HSE06 hybrid DFT run on C₁₃H₁₀BrN₃O (space group P1̄, #2) finished: theoretical direct gap Eg^dir = 4.12 eV, theoretical fundamental gap including spin–orbit effects = 4.12 eV